Calculated properties

Rh(acac)(CO)2 on the Si-precovered Rh(211) slab, 4.5 Si nm⁻², 1.78 nm² cell, acac: acetylacetonate by rev-vdW-DF2 -> longest C–O bond in the adsorbed species 1.45 Å, Rh–O bond distance in the adsorbate 2.18 Å, longest Rh–C bond in the adsorbed species 2.16 Å
Al(acac)Cl adsorbed on Al/Cu-terminated η2-CuAl(001) (axes b < c < a), acac: acetylacetonate by rev-vdW-DF2 -> longest C–O bond in the adsorbed species 1.51 Å, Al–Cl bond distance in the adsorbate 2.12 Å
MoCp(CO)2(NO) adsorbed on Mo(110) precovered with 6.8 O per nm², 1.75 nm² cell by rev-vdW-DF2 (remark: an adsorbed state may be short-lived) -> longest C–O bond in the adsorbed species 1.36 Å, Mo–N bond distance in the adsorbate 1.99 Å, N–O bond distance in the adsorbate 1.45 Å